[DFT (PBE)] Ir5CoAl6(010) slab (Cmmm, orthorhombic), 12.7 Å film: surface formation energy = 1.8 J/m²
[DFT (r2SCAN)] Pb5Se4Te(100) slab (C2/m, monoclinic), 12.6 Å film (remark: doubtful: it includes the strain energy of another functional's geometry): surface formation energy = 0.4 J/m²
[DFT (PBE)] HfV3 (Cmmm), (100) surface, 9.2 Å film: surface formation energy = 1.9 J/m²
[non-SCC DFTB+LJ (tight binding)] C7Si(11-20) slab (P3m1, trigonal), 4.0 Å film: surface formation energy = 2.3 J/m²
[DFT (PBEsol)] Ga4PAs3(010) slab (Cm, monoclinic), 6.0 Å film: surface formation energy = 0.8 J/m²
[DFT (r2SCAN)] rutile TiO2(001) slab, 7.4 Å film (remark: doubtful: it includes the strain energy of another functional's geometry): surface formation energy = 1.9 J/m² [expt.: TiO2 (rutile, P42/mnm): mean surface energy = 2.2 J/m² (calorimetry)]
[DFT (PBEsol)] Mo3InTe3 (P63/m), (0001) surface, 11.4 Å film: surface formation energy = 0.9 J/m²
[MACE-MPA-0 (machine-learned potential)] TaNb2Al9(001) slab (Immm, orthorhombic), 11.5 Å film: surface formation energy = 2.0 J/m²
[DFT (PBEsol)] InAl2P3(100) slab (I-4m2, tetragonal), 7.9 Å film: surface formation energy = 0.9 J/m²
[DFT (PBE)] wurtzite InN(10-10) slab, 12.3 Å film (remark: doubtful: it includes the strain energy of another functional's geometry): surface formation energy = 1.2 J/m²
[DFT (PBE)] NbP(110) slab (I41md, tetragonal), 3.5 Å film (remark: doubtful: it includes the strain energy of another functional's geometry): surface formation energy = 2.1 J/m²
[DFT (r2SCAN)] YSc3InN5(010) slab (Imm2, orthorhombic), 4.6 Å film (remark: doubtful: it includes the strain energy of another functional's geometry): surface formation energy = 1.1 J/m²
[MACE-MPA-0 (machine-learned potential)] Ni2Ge(100) slab (Pnma, orthorhombic), 10.3 Å film: surface formation energy = 1.3 J/m²
[DFT (LDA)] Sc4InN5(001) slab (I4/m, tetragonal), 6.8 Å film (remark: doubtful: it includes the strain energy of another functional's geometry): surface formation energy = 1.4 J/m²
[DFT (PBEsol)] NaMgF3 (Pnma), (001) surface, 10.7 Å film: surface formation energy = 0.7 J/m²
[PET-OMat-S (machine-learned potential)] CoNiGeSi(100) slab (P21, monoclinic), 13.5 Å film: surface formation energy = 0.8 J/m²
[DFT (PBEsol)] TiNbSi4 (F222), (110) surface, 8.3 Å film: surface formation energy = 2.7 J/m²
[r2SCAN+SOC] BaSi2(11-20) slab (P6/mmm, hexagonal), 16.4 Å film (remark: doubtful: it includes the strain energy of another functional's geometry): surface formation energy = 0.3 J/m²
[MACE-MPA-0 (machine-learned potential)] Ga4AlAs5 (Cm), (010) surface, 6.1 Å film: surface formation energy = 0.6 J/m²
[DFT (PBEsol)] RbSbF6(11-20) slab (R-3, rhombohedral), 3.9 Å film: surface formation energy = 0.1 J/m²
[DFT (PBE)] Sr2CuO3(100) slab (Immm, orthorhombic), 7.1 Å film: surface formation energy = 1.2 J/m²
[DFT (r2SCAN)] hexagonal VB2(11-20) slab, 9.0 Å film (remark: doubtful: it includes the strain energy of another functional's geometry): surface formation energy = 3.2 J/m²
[DFT (PBEsol)] stishovite (SiO2) (P42/mnm), (100) surface, 4.2 Å film: surface formation energy = 1.2 J/m² [expt.: SiO2 (phase not stated): mean surface energy = 0.287 J/m²]
[DFT (PBE)] cassiterite (SnO2), (001)-oriented surface, 4.8 Å film (remark: doubtful: it includes the strain energy of another functional's geometry): surface formation energy = 1.9 J/m²